DFT results

Within HSE06, a Ge dangling bond (backed by two Ge and one O) near the interface of HfO2 on Ge(001) (0.3 Å into the Ge from interface 2, the lower (001) face of Ge against HfO2) (remark: one site in one model; this method missed its lab check) is found to have an isotropic Ge-73 hyperfine coupling of the atom with the most spin (charge state 0) of -293.2 MHz.